First-principles data

We ran DFT-r2SCAN on a (010) slab of Nb3Ru in Immm (9.0 Å slab) and found that its E_vac − EF is 4.44 eV. We ran r²SCAN+SOC on a (101) slab of Sr4Mg5La in P4/mmm (12.0 Å slab) and found that its E_vac − EF is 2.90 eV. We ran DFT (LDA) on a (101) slab of LaGa6 in P4/nbm (11.8 Å slab) and found that its E_vac − EF is 4.38 eV. We ran DFT-PBEsol on a (100) slab of Y2Ag2Sn in P4/mbm (3.8 Å slab) and found that its E_vac − EF is 3.64 eV. When a (11-20) film of CaLaPd4Ga2 (t ≈ 9 Å, outermost Ca atoms replaced with Sr) is calculated with DFT-PBEsol, the E_vac − EF is 3.42 eV. When a (11-20) slab of SmPdP in P63/mmc (8.3 Å slab) is calculated with DFT-PBEsol, the E_vac − EF is 3.91 eV. We ran GAM on a (10-11) slab of La2AuAl6Ge4 in R-3m (11.0 Å slab) and found that its E_vac − EF is 3.32 eV. When a (110) slab of LaCoPdSb2 in P4/nmm (9.0 Å slab) is calculated with SCAN+rVV10, the E_vac − EF is 4.20 eV.